Calculations on tetragonal Co4LaCaP4 (space group P4/mmm) with r²SCAN yield a volume of 15.0 Å³ per atom.